Computed values

formula; system; functional; remark; result
α-cristobalite SiO2(101) with 4.9 single silanols per nm²; "reaction O-InMe2* + NH3 → O-InMe(NH2)* + CH4 (co-reactant's ligand exchange; following O-H* + InMe3 → O-InMe2* + CH4; the grafted In is bonded to one O and one OH of the surface), 1.63 nm² cell"; ωB97M-V//r2SCAN+rVV10; not checked against measurements; "adsorption energy before reaction (negative if bound) -0.82 eV; reaction energy (from the separated reactants to the separated products) -0.54 eV; reaction energy (from the separated reactants to the separated products, at the best site found) -0.58 eV; reaction energy (from the separated reactants to the adsorbed products, before desorption) -0.71 eV; desorption energy of the gaseous product 0.17 eV"
Si(001)-(2×1):Cl with a single Ge atom directly beneath the reaction site; reaction H(g) + Cl* → HCl(g) (abstraction by a radical) at a surface Si atom, 2.36 nm² simulation cell; rev-vdW-DF2//r2SCAN+rVV10; not checked against measurements; "adsorption energy before reaction (negative if bound) -0.05 eV; reaction energy (from the separated reactants to the separated products) -0.48 eV; reaction energy (from the separated reactants to the adsorbed products, before desorption) -0.69 eV; desorption energy of the gaseous product 0.21 eV"
Si(111), with one H on each top Si atom; etch step (*Si)SiH2Cl + H(g) → *Si• + SiH3Cl(g) (H• breaking the last Si-Si back bond), 1.15 nm² cell; HSE06-D3(BJ)//r2SCAN+rVV10 with a ωB97M-V cluster correction; not checked against measurements; "adsorption energy before reaction (negative if bound) 0.04 eV; reaction energy (from the separated reactants to the separated products) -0.86 eV; reaction energy (from the separated reactants to the adsorbed products, before desorption) -1.19 eV; desorption energy of the gaseous product 0.33 eV"
β-Si3N4 (0001) surface with NH2 and NH densities of 6.0 and 6.0 nm⁻², respectively; reaction N-H* + SiH(NMe2)3 → N-Si(NMe2)3* + H2 (first ligand exchange), 1.50 nm² simulation cell; HSE06-D3(BJ)//r2SCAN+rVV10; not checked against measurements; "adsorption energy before reaction (negative if bound) -0.69 eV; reaction energy (from the separated reactants to the separated products) -0.75 eV; reaction energy (from the separated reactants to the adsorbed products, before desorption) -0.22 eV"